At the HSE06 hybrid DFT level, vacant O site near the boundary between non-crystalline Al<sub>2</sub>O<sub>3</sub> and non-crystalline SiO<sub>2</sub> (4.1 Å into the amorphous Al2O3 from interface 2, at a site bonded to 3 Al) (remark: one site in one model; a metastable level; includes a wider rearrangement of the stack; the carrier is trapped on other atoms nearby; not converged with the cell's size; an unsure charge correction; a lower structure may be missing; this method missed its lab check; includes rebonding) shows an energy of the vertical +1 → +2 charge transition level measured from the valence band edge of amorphous Al<sub>2</sub>O<sub>3</sub> of 2.12 eV, a Franck-Condon relaxation energy in charge state +2 after the vertical transition from +1 of 2.26 eV and an offset ΔQ of the potential energy minima in the configuration coordinate diagram, +2/+1 of 23.5 amu^½ Å.